Calculated properties

With a dielectric-dependent hybrid + SOC, we obtain for PbTiO3/CaHfO3, pseudomorphic on CaHfO3(001) (remark: this method failed a lab check: barrier for electrons) a conduction band offset ΔE_c (positive if lower in the first layer) of 2.852 eV.